SnPdTe₃ [R3̄m] by r2SCAN+rVV10 -> shear modulus 22 GPa, Young's modulus E 57 GPa
In5Te [P-3m1] by r2SCAN+rVV10 -> shear modulus 15 GPa, Young's modulus E 41 GPa
TaLa₂N₂S₂ [I4/mmm] by r2SCAN -> shear modulus 66 GPa, Young's modulus E 168 GPa
Mn4Si3P [R3] by r2SCAN -> shear modulus 113 GPa, Young's modulus E 281 GPa
BaCeO₄ [P4₂/mmc] by r2SCAN -> shear modulus 60 GPa, Young's modulus E 154 GPa
CH₃NH₃InGe₂Cl₆ [P1] by r2SCAN+rVV10 -> shear modulus 6 GPa, Young's modulus E 15 GPa
Ti₄Cu₃NaO₁₂ [P1̄] by r2SCAN -> shear modulus 67 GPa, Young's modulus E 176 GPa
BiHgSr₂ [P4/mmm] by r2SCAN+rVV10 -> shear modulus 24 GPa, Young's modulus E 59 GPa